Crystal; Space group; System; Theory; Remark; Result
AgCr(SO4)2; #12; -; HSE06 hybrid DFT; -; computed energy gap 4.24 eV
BiTh2N2; #139; (103) slab; r2SCAN meta-GGA; on (103), next to N and Th; "Ea(H2(g) dissociative adsorption, r2SCAN) 0.365 eV; ETS(H2 dissociation, r²SCAN) 0.36 eV; adsorption energy ΔE_ads of H2 dissociated into neighboring fragments, calculated with r2SCAN 0.03 eV"
Ti8Si; I4/mmm; (001) surface; r2SCAN meta-GGA; -; surface energy σ 1.88 J m⁻²
SrAl2Ge2O8; #15; -; r2SCAN meta-GGA; -; "crystal density 3.66 g cm⁻³; energy of cohesion 5.70 eV/atom"
GaAl2Te3; #12; -; r2SCAN+rVV10; -; formation energy per atom -0.44 eV/atom
BaGa2As2; #14; -; r2SCAN+rVV10; -; formation energy per atom -0.81 eV/atom
Ti4AlC3; #194; (10-12) slab; DFT (PBEsol); -; work function φ 3.61 eV
β-CsCoO2; -; -; r2SCAN+U; -; net spin moment 0.00 Bohr magnetons per atom
La3CuSi2; Pnma; -; r2SCAN+rVV10; -; "G-modulus 34 GPa; elastic modulus 84 GPa"
Ag2Cd3Cl8; #12; -; r2SCAN+rVV10; -; "G-modulus 10 GPa; elastic modulus 26 GPa"
Bi3PdTa12O36; P1; -; r2SCAN meta-GGA; -; formation energy per atom -2.69 eV/atom
Fe2Ni5Ga; #123; -; r2SCAN meta-GGA; -; formation energy per atom -0.17 eV/atom
MnIr5; #10; (001) slab; r2SCAN meta-GGA; -; surface energy σ 2.13 J m⁻²
Fe5Ni3; #65; (001) slab; RPBE; -; surface energy σ 1.96 J m⁻²
CsSCN; Pnma; (201) surface; r2SCAN+rVV10; perhaps lowered by a distortion; surface energy σ 0.25 J m⁻²
Ge2Te3; #162; -; r2SCAN+D4; -; B0 29 GPa